{"compound": "GaN (P63mc) with Zr on 2.78% of the Ga sites (1.2×10²¹ cm⁻³)", "system": "periodic array of neutral dopants, at the undoped r2SCAN lattice, no spin-orbit coupling", "method": "LAK on r2SCAN geometries", "remark": "not checked against measurements", "number of free electrons per dopant atom": 1}
{"compound": "a 6-atom Mn cluster on Rh(111)", "system": "lowest form found, unreacted with the surface", "method": "PBEsol", "remark": "the same calculation in r2SCAN+rVV10 missed its lab check", "E_b = [n E_adatom/slab − E_cluster/slab − (n − 1) E_slab]/n [eV]": 0.27, "energy required to detach a single atom from the cluster onto the bare surface as an isolated adatom [eV]": 0.41, "E_b/n relative to isolated gas-phase atoms (positive = bound) [eV]": 4.26, "dissociation energy into adsorbed 4-atom and 2-atom clusters [eV]": 0.69, "dissociation energy into adsorbed 3-atom and 3-atom clusters [eV]": 0.61}
{"compound": "reaction Al(CH3)3* → Al(CH3)2* + CH3* on Al/Ni-terminated NiAl(110) precovered with 1.2 dmap per nm²", "system": "1.64 nm² cell, dmap: 1-dimethylamino-2-propoxide", "method": "rev-vdW-DF2", "remark": "this method missed its lab check on clean surfaces' barriers; counts from the reactant's rearranged layer; the top may be too high, as its layer is in a higher form than the reactant's; the search may have missed a lower arrangement of the layer", "E_TS − E(gas-phase reactant) [eV]": -0.58}
{"compound": "(101)-oriented alpha-cristobalite SiO2 with 4.9 Q3 Si-OH surface sites per nm²", "system": "band of the antisymmetric N-C stretch of CH3 bonded to N (the higher in wavenumber of 2 such; one mode per cell) at the reacting site after the step O-H* + SiMe2(NMe2)2 → O-SiMe(NMe2)2* + CH4, in-plane cell area of 1.6 nm²", "method": "r2SCAN+rVV10", "remark": "such values missed their lab check in r2SCAN+rVV10; the product may have lower forms", "harmonic vibrational wavenumber ν̃ [cm^-1]": 1206, "harmonic wavenumber after deuteration (H → D) [cm^-1]": 1200}
{"compound": "the reaction N2* → 2 N* on Mo/Si-terminated tetragonal MoSi2(110)", "method": "RPBE//rev-vdW-DF2", "remark": "not checked against measurements", "ΔE_rxn (species adsorbed separately) [eV]": -1.21}
{"compound": "bare monoclinic ZrO2(-111)", "system": "band of the Mo-O stretch of O bonded to Mo and Zr (the lower in wavenumber of 2 such; one mode per cell) at the reacting site after the step MoO2Cl2 → MoO2Cl* + Cl*, 1.3 nm² cell", "method": "rev-vdW-DF2", "remark": "the product may have lower forms", "mean bond length ⟨r⟩ of the stretching bonds [angstrom]": 1.769}
{"compound": "(10-16)[1-210] symmetric tilt grain boundary of hcp Zr", "method": "LAK + Landauer transport", "remark": "the same calculation in r2SCAN missed its lab check; the boundary changed form in its last relaxation", "resistance-area product [fΩ m²]": 2.67, "mean electron reflection probability [%]": 59.8, "Landauer conductance per unit area [×10¹⁵ S/m²]": 0.2237}
{"compound": "interstitial nitrogen just below the copper (110) surface", "system": "1.8 nitrogen atoms per nm², in the most stable of the sites lying 2.15 to 4.3 Å under the surface", "method": "RPBE on rescaled rev-vdW-DF2 geometries", "remark": "the same calculation in rev-vdW-DF2 missed its lab check on pure metals", "nitrogen absorption energy (gas reference: NH3 minus 3/2 H2, negative for exothermic uptake) [eV]": 3.19, "energy referenced to nitrogen adsorbed on the surface [eV]": 0.95}
{"compound": "ZnSnO3 glass", "system": "reaction Sn-O + H2O → Sn-OH + H-O of one molecule with one Sn-O bond, at one 2.02 Å bond picked for a low transition state, with the attacked Sn bonded to 5 O, and the leaving O to 1 Zn and 2 Sn at angles of 117° and 141° to the bond, before the molecule comes", "method": "r2SCAN+rVV10", "remark": "a learned potential made the glass", "QTAIM charge of the attacked Sn center [e]": 2.50, "leaving O Bader charge [e]": -1.28}
{"compound": "atomic oxygen adsorbed on ruthenium (0001) with PF3 preadsorbed at 2.9 per nm²", "system": "in-plane cell area 1.02 nm²", "method": "rev-vdW-DF2", "closest O(ads)–Ru(surf) contact [angstrom]": 1.98}
{"compound": "InP", "space_group": "F-43m", "system": "In PKA, T = 0 K, 144 atoms, CN = 4 (P), initial velocity along [-1 -0.72 0.65], 11° off the PKA→bonded neighbor vector, impact parameter b = 0.5 Å to P 2.5 Å ahead", "method": "r2SCAN molecular dynamics", "maximum PKA displacement at a recoil energy of 17.2 eV [angstrom]": 3.81}
{"compound": "electron-impact ionization of gaseous SbCl3(py) releasing the atomic ion Cl⁺ and leaving neutral SbCl2(py), with 2 outgoing electrons", "system": "py: pyridine", "method": "ωB97M-V//ωB97X-D3(BJ)", "remark": "not checked against measurements", "E_th (thermochemical, 0 K) [eV]": 16.44}
{"compound": "freestanding AlN thin film with (0001) orientation and 7 cation layers derived from the wurtzite structure (P63mc)", "system": "2×2 cell, 3 pairs of OH⁻ (+ face) and H⁺ (− face), 1 Al → Sc per 33 Å² cell, dopants in the outermost cation plane at the + face", "method": "r2SCAN+rVV10", "remark": "not checked against measurements; includes a lasting rearrangement of the host", "average effective coordination number (ECN) of scandium atoms": 5.1, "mean Sc bond distance [angstrom]": 2.214, "mean Sc Bader charge [e]": 2.02, "mean bond-vector change far from the dopant atoms [angstrom]": 0.00}
{"compound": "amorphous In-Zn mixed oxide with a molar In-to-Zn ratio of 5:1", "system": "O atom (bonded to 4 In; 2.98 Å from the defect) at an O vacancy holding two H (charge +2; as one H on metal and a hydroxyl; the missing O was bonded to 2 In and 1 Zn; nearest metals Zn at 1.9 Å, In at 2.3 Å, In at 2.5 Å, Zn at 2.7 Å and In at 3.4 Å)", "method": "HSE06 on r2SCAN geometries", "remark": "such values missed their lab check; a learned potential made the glass", "oxygen-17 quadrupolar coupling C_Q [MHz]": -2.58}
{"compound": "BH2I* on Mo(111)", "method": "rev-vdW-DF2", "remark": "this method missed its lab check on binding energies; some starts fell apart, so it may be short-lived", "harmonic Gibbs free energy of adsorption at 10 Pa and 200 °C [eV]": 0.49, "harmonic Gibbs free energy of adsorption at 10 Pa and 300 °C [eV]": 0.72, "harmonic Gibbs free energy of adsorption at 10 Pa and 400 °C [eV]": 0.93}
{"compound": "a-InGaZnO4 (cooling rate 270 K/ps)", "system": "O atom (bonded to 3 In and 1 Zn; 3.08 Å from the defect) at an O vacancy with one H 4.0 Å away (charge +1; as H on metal; the missing O was bonded to 1 In and 2 Zn; the metals nearest to the vacant site are Zn at 1.8 Å, In at 2.2 Å, Zn at 2.3 Å, In at 2.8 Å and Ga at 3.1 Å)", "method": "r²SCAN", "remark": "not checked against measurements; a learned potential made the glass; includes a lasting rearrangement of the glass; without the cell's charged background, about 0.2 eV higher per unit of positive charge; with the core hole its sign may differ", "initial-state oxygen 1s core-electron binding energy minus its mean value in the film without defects [eV]": 0.57, "initial-state contribution to the O 1s binding energy shift, referenced to the same atom with no defect present [eV]": 0.35}
{"compound": "(100) face of cubic TaN carrying 1.3 adsorbed hydrogen atoms per nm², with no adsorbates beforehand", "system": "removal of one surface atom as TaH(g), surface area of 0.77 nm² per cell", "method": "rev-vdW-DF2//r2SCAN+rVV10", "remark": "not checked against measurements; an upper bound; the starting surface has a lower form", "ΔE_removal at the most favorable site found, with any ligands drawn from the surface [eV]": 9.17}
{"compound": "wurtzite GaN", "system": "Os_{Ga} center, minimum-energy configuration at every charge state", "method": "HSEsol", "remark": "not checked against measurements", "ΔV_rel (q = +2, E_F = E_V) [Å3]": 4.8, "trace of the relaxation volume tensor for q = +2, E_F at the CBM [Å3]": 16.6, "dE_f/dε_∥ ((001) biaxial strain, tension positive, charge state +2, E_F = E_VBM) [meV/%]": -184, "strain sensitivity of the defect formation energy under [100] uniaxial tensile stress, signed minimum over orientations (q = +2, Fermi level at VBM) [meV/%]": -67, "maximum strain derivative of the defect formation energy over orientations, uniaxial tension along [100], charge state +2, Fermi level at the VBM [meV/%]": -59}
{"compound": "bare hexagonal La2O3(0001)", "system": "C atom (bonded to 3 H and N; one of 4 alike) of intact adsorbed SiMe2(NMe2)2, coverage 0.83 per nm²", "method": "r2SCAN ΔSCF on r2SCAN+rVV10 geometries", "remark": "not checked against measurements; a little less sure, as it converged slowly", "ΔBE(C 1s) relative to C bonded to 3 H and 1 N in Me2Si(NMe2)2(g) [eV]": -1.30, "final-state effect on the carbon 1s binding energy shift measured from C with 3 H and one N as bonded neighbours in Me2Si(NMe2)2 vapour [eV]": -1.14}
{"compound": "the first intermediate in the aqueous cleavage of the Si-N bond of SiF3-N(SiH3)2 (a cluster model of silicon nitride) by OH⁻", "system": "6 further explicit waters, etchant at 1 mol/L, associative path; at this point: adduct", "method": "ωB97M-V/SMD//B3LYP-D4", "Wiberg bond order (WBO) of the silicon–nitrogen bond to the leaving group": 0.72, "q_IAO(central Si) [e]": 1.93, "charge of the departing N atom in the intrinsic atomic orbital basis [e]": -1.33, "Wiberg bond index of the newly formed Si–O bond": 0.72}
{"compound": "fluorinated monoclinic HfO2(-111) with a surface F density of 18.3 × 10¹⁴ cm⁻²", "system": "surface Hf atom (bonded to 4 O and 4 F; 2.4 Å below the adsorbate-free surface's top heavy atom; one of 3 alike) beside intact adsorbed Sn(NMe2)4, coverage = 0.76/nm2", "method": "HSE06 ΔSCF on r2SCAN+rVV10 geometries", "remark": "its lab check passed, but had no case like this; the surface is metastable, as it has a lower form; a bond of the surface opens; less sure for a transition metal in a compound", "Hf 4f7/2 binding energy shift relative to the substrate peak [eV]": 0.85}
{"compound": "Bi substituting for Au at the Σ7 (321)[-111] symmetric tilt grain boundary in fcc Au", "system": "0 K tensile test normal to the GB at fixed cross section, one Bi solute per 0.32 nm² of GB, bicrystal model with 44 sites, 5.1 Å smallest width and 12 Å GB spacing, elongation relative to the clean bicrystal, tension positive", "method": "RPBE", "normal stress at 15% strain [GPa]": 4.0}
{"compound": "wurtzite CdS", "system": "Mn_{i} center", "method": "r2SCAN+rVV10 with HSE06 band edges", "remark": "a lower state may be missing; a further charge may be stable", "upper limit of the stable charge-state range [e]": 2, "lowest thermodynamically stable charge state [e]": 0.00}
{"compound": "gas-phase WBr5 + Al(C2H5)3 ligand-exchange product complex before dissociation into W(C2H5)Br4 and Al(C2H5)2Br", "system": "in the doublet electronic state", "method": "ωB97X-D3(BJ)", "N_α − N_β on the first reactant fragment": 1.01}
{"compound": "ordered Hf0.5Zr0.5O2", "space_group": "Pc", "system": "H_{i}–H_{i} pair, polar orthorhombic phase, Hf and Zr in alternate (001) planes, charge -2, C1 symmetry, local vibrational mode: the 5th highest of 6, shared by the defect's H and H", "method": "r²SCAN", "fractional contribution to the mode's kinetic energy from the defect hydrogen atom whose nearest zirconium neighbour is further away": 0.70, "fraction of the mode's kinetic energy on the defect H atom that is closer to its nearest Zr": 0.26}
{"compound": "amorphous Ga-Zn mixed oxide with a molar Ga-to-Zn ratio of 5:1", "system": "Ga atom (bonded to 5 O at 1.90 to 1.96 Å) (the lower in coupling of 2 such), non-defective cell, melt-quench realization 4", "method": "r²SCAN", "remark": "such values missed their lab check; a learned potential made the glass", "⁷¹Ga QCC (C_Q) [MHz]": 5.2, "quadrupolar asymmetry parameter η_Q": 0.61}
{"compound": "Si", "space_group": "Fd-3m", "system": "interstitial Ge at the perfect screw dislocation, Burgers vector 1/2⟨110⟩, line along ⟨110⟩, core structure: glide set, reconstructed with a double period, one defect per 15.4 Å of line", "method": "HSE06 on r2SCAN geometries", "remark": "the same calculation in r2SCAN missed its lab check", "E_b to the dislocation (E_b > 0 attractive), E_F at midgap, q_core = 0, q_bulk = +2 [eV]": 2.72, "segregation energy to the dislocation for charge state 0, sign chosen so that positive means attraction [eV]": 2.82, "segregation energy to the dislocation for charge state -1, sign chosen so that positive means attraction [eV]": 3.17}
{"compound": "amorphous HfOF2", "system": "reaction Hf* + CO(g) → Hf(CO)* at a top Hf atom (originally bonded to 6 F), 1.39 nm² cell", "method": "ωB97M-V//r2SCAN+rVV10", "remark": "not checked against measurements; a state may be metastable; one site of one small amorphous model", "reaction energy of the ligand's uptake [eV]": -0.47}
{"compound": "amorphous In-Zn oxide (In:Zn = 2:1)", "system": "O atom (bonded to 3 In and 1 Zn; 3.43 Å from the defect) at an O vacancy holding two H (charge +2; as one H on metal and a hydroxyl; the missing O was bonded to 3 In and 1 Zn; nearest metals In at 2.1 Å, In at 2.1 Å, In at 2.6 Å, Zn at 2.9 Å and In at 3.2 Å)", "method": "r²SCAN", "remark": "not checked against measurements; a learned potential made the glass; without the cell's charged background, about 0.2 eV higher per unit of positive charge; with the core hole its sign may differ", "initial-state oxygen 1s core-electron binding energy minus its mean value in the film without defects [eV]": 0.38, "initial-state contribution to the O 1s binding energy shift, referenced to the same atom with no defect present [eV]": 0.14}
{"compound": "zincblende Si0.5Ge0.5", "system": "Ag_{Si} center, an ordered alloy, charge -2, spin 1/2, about C1 symmetry, nucleus: Si with 4 Ge at 2.40 Å, 6.04 Å from the atom with the most spin", "method": "PBEsol on HSE06 geometries", "remark": "the isotropic part lacks core polarization", "isotropic hyperfine constant a(²⁹Si) [MHz]": -16.2, "A_dip(²⁹Si) (A∥ = A_iso + 2A_dip) [MHz]": -2.31}
{"compound": "wurtzite ZnO", "space_group": "P63mc", "system": "Al_{Zn}–Cu_{Zn} pair, charge 0, C1 symmetry, local vibrational mode: the 7th highest of 7, in a phonon gap", "method": "r²SCAN", "remark": "its lab check passed, but had no case like this; the structure may be metastable in r2SCAN", "ω_harm [cm^-1]": 311}
{"compound": "amorphous In-Ga mixed oxide with a molar In-to-Ga ratio of 1:1", "system": "In atom (with a share of the trapped electrons; neighbours O at 2.15, 2.18, 2.20 and 2.47 Å; nearest metal Ga at 2.70 Å; 2.86 Å from the defect) at interstitial H (charge -1; as a hydroxyl; nearest metals Ga at 2.3 Å, Ga at 2.5 Å, In at 2.6 Å, Ga at 2.6 Å and In at 2.9 Å)", "method": "HSE06 on r2SCAN geometries", "remark": "such values missed their lab check, which had only other elements; a learned potential made the glass; metals trap two of the electrons, and in HSE06 such forms are almost never as stable as charge +1; includes a lasting rearrangement of the glass; the sign means little, as η is near 1", "¹¹⁵In C_Q [MHz]": 244, "quadrupolar asymmetry parameter η_Q": 0.95}